hydroxylated m-HfO2(-111) (2.3 terminal OH/nm², 2.3 bridging OH/nm²), reaction MoO2Cl2 → MoO2Cl* + Cl* at a full inhibitor layer of butanethiol (bound by BuSH + OH* → C4H9S* + H2O; 3.8 per nm²), 1.31 nm² supercell, gas pressure 10 Pa by transition-state theory on rev-vdW-DF2//r²SCAN+rVV10 (remark: not checked against measurements; from a constrained structure, not a true saddle; the top may be a constrained point on the way into the layer; the top of the way in, as none of the reaction's own was located; with estimated vibrations) → log10 of the rate constant of the reaction from the adsorbed state in s⁻¹ (400 °C) 7.6
amorphous SiO2 with 4.1 OH per nm², reaction O-[C4H12NSi]* + Mo(NMe2)4 → O-Mo(NMe2)3* + [C4H12NSi]NMe2 (Mo(NMe2)4 = tetrakis(dimethylamido)molybdenum) at a full inhibitor layer of bis(dimethylamino)dimethylsilane (bound by SiMe2(NMe2)2 + H* → SiC4H12N* + C2H7N; 2.1 per nm²), less one molecule per cell,, 1.45 nm² cell, gas at 10 Pa by transition-state theory on optB88-vdW//r²SCAN+rVV10 (remark: not checked against measurements; an unconfirmed saddle; one patch of a glass that a learned potential made; the reference layer relaxed to a lower form; the slab has a lower form; with estimated vibrations) → log10 of the rate constant of the reaction from the adsorbed state in s⁻¹ (250 °C) -8.6